Computed values

crystal	case	theory	remark	Fermi-referenced Ti 2p3/2 XPS binding energy calibrated to a single measured peak [eV]
TiN(111) with a mixed O/OH termination (O:OH = 2:1) filling all sites of the next N layer	surface Ti atom (bonded to 3 O, and to 2 F of the adsorbate; 1.0 Å above the adsorbate-free surface's top heavy atom) beside reacted SF6 (split into F4S (with no bond to the surface) and 2 × F (on Ti)), coverage 1.08 per nm²	PBEsol ΔSCF on r²SCAN+rVV10 geometries	its lab check passed, but had no case like this; an idealized termination; its calibration, in a metal, may not carry over; other products may be lower	456.32
TiSi2(001) (Strukturbericht C54, clean surface)	surface Ti atom (bonded to 8 Si, and to Cl of the adsorbate; 0.1 Å above the adsorbate-free surface's top heavy atom; one of 3 alike) beside intact adsorbed BCl3, coverage 0.64 per nm²	PBEsol ΔSCF on r²SCAN+rVV10 geometries	its lab check passed, but had no case like this; the thin slab distorts; the surface is metastable, as it has a lower form; its calibration, in a metal, may not carry over	453.97